Calculations on tetragonal AuNbRh in I4mm, No. 107 with r2SCAN yield a V/N of 16.4 Å3/atom. Calculations on 1T-HfSe2 in P-3m1, No. 164 (at 2 GPa) with HSE06+D3(BJ) yield a V/N of 22.4 Å3/atom. With SCAN, we obtain for tetragonal Ge2SiSn in P-4m2, No. 115 (-1.5% equibiaxial strain in (001)) a calculated smallest direct gap of 0.309 eV. With HISS, we obtain for monoclinic Ga2InMg2Ru in C2/m, No. 12 a polycrystalline shear wave velocity of 2.977 km/s and a θ_D^el of 376.9 K. Calculations on monoclinic GdLaNO in P2/m, No. 10 with r2SCAN yield a formation enthalpy of -2.40 eV per atom. Calculations on rhombohedral I3SnTl in R-3, No. 148 with rVV10 (remark: doubtful) yield a unit-cell parameter c of 23.16 Å. Calculations on Ti4NiCu3 in P4mm with r2SCAN yield a minimum optical phonon frequency ω_min at the Γ point (imaginary modes negative) of 54.50 cm⁻¹. Calculations on tetragonal Ge2Ni2PdTa in P4mm, No. 99 with r2SCAN yield a density of electronic states g(E) within roughly 0.2 eV on either side of the Fermi level of 0.507 states/eV per atom, a spin polarization ratio near the Fermi energy of -14.65 % and a maximum site-projected spin moment of 0.324 μB. Calculations on tetragonal Cl4Cs2Yb in I4/mmm, No. 139 (biaxially strained by +1.5% in the (001) plane, cell otherwise fixed) with PBEsol (remark: doubtful) yield a minimum first-shell coordination distance d_min of Cl of 2.662 Å and a longest Cl–neighbour distance in the first coordination sphere of 2.673 Å. Calculations on tetragonal Ga4La in I4/mmm, No. 139 with r2SCAN+D3(BJ) yield a formation enthalpy of -0.57 eV per atom. With LDA, we obtain for tetragonal Al3CuLa in I4mm, No. 107 a calculated electronic band gap of 0.00 eV. Calculations on hexagonal AgCu2Pt in P-6m2, No. 187 with r2SCAN (remark: without LO-TO splitting) yield a highest Γ-point phonon frequency of 218 cm⁻¹. Calculations on orthorhombic Ca4OS3 in Pmn21, No. 31 ([100], [010] shear strain component = +1.2%) with HSE06 yield a calculated electronic band gap of 3.90 eV. Calculations on monoclinic C2TaZr2 in C2/c, No. 15 with PBEsol yield a bulk modulus B_0 of 192 GPa. Calculations on Si5C4Ge in I-4 with PET-MAD-S 1.6 (machine-learned potential) yield a V/N of 12.0 Å3/atom. Calculations on tetragonal AgRbTe in P4/nmm, No. 129 with r2SCAN (remark: doubtful) yield a harmonic mean of the directional hole effective masses of 0.443 m₀.